Computed values

| Crystal | Symmetry | System | Theory | Drude plasma frequency [eV] |
|---|---|---|---|---|
| LiMgPd₂Sb₂ | P4̄m2 | wavelength: 633, thickness: 10 | PBE, from the optical spectrum | 6.30 |
| B₂Na₃Pt₄ | Amm2 | wavelength: 633, thickness: 10 | PBEsol, from the optical spectrum | 2.95 |
| AuMg₂Na | Fm3̄m | - | r2SCAN, from the optical spectrum | 6.92 |
| Ga₂MgSc₂ | P4/mbm | - | r2SCAN, from the optical spectrum | 3.49 |